Computed values

| crystal | symmetry | case | method | result | observed |
|---|---|---|---|---|---|
| monoclinic NiMn7O16 | P2/m | - | r2SCAN | volume per atom 9.1 Å³ per atom | - |
| α-ZnP2 | - | - | r2SCAN | theoretical density 3.59 g/cm³; E_hull (compound itself excluded from the hull) -122 meV atom⁻¹; E_coh 3.08 eV atom⁻¹ | density 3.51 g/cm³ (tetragonal) |
| trigonal KLaBe2Si2 | P-3m1 | face: (0 0 1) | r2SCAN | area fraction of {0001} facets in the Wulff shape 30 % | - |
| hexagonal Mn4VN5 | P63/mmc | - | r2SCAN | magnetic moment 0.00 μB/atom | - |
| Ti2Sn3TaSe3S3 | P63 | - | r2SCAN+rVV10 | theoretical density 6.01 g/cm³; E_hull (compound itself excluded from the hull) 109 meV atom⁻¹; E_coh 4.75 eV atom⁻¹; total DOS at the Fermi energy 0.45 per eV per atom | - |
| hexagonal YZrRe3Os(21-30) surface | P63mc | - | r2SCAN | workfunction 3.71 eV | - |
| MnPd3Zn2 | P2/m | - | r2SCAN | volume per atom 14.2 Å³ per atom | - |
| orthorhombic Cs5La12Ga18Ge10 | Pmm2 | - | r2SCAN+rVV10 | theoretical density 5.41 g/cm³; E_hull (compound itself excluded from the hull) 36 meV atom⁻¹; E_coh 4.04 eV atom⁻¹; total DOS at the Fermi energy 0.29 per eV per atom | - |